DFT results

[HSE06] CN (P6̄m2) (remark: doubtful: it includes the strain energy of another functional's geometry): ΔE relative to Pnnm = 3259 meV per atom